When Zr4Al3C6 (zirconium aluminum carbide) (P6_3/mmc, hexagonal) (+1.5% uniaxial strain along [0001]) is calculated with PBEsol, the volume per atom is 12.2 Å³/atom.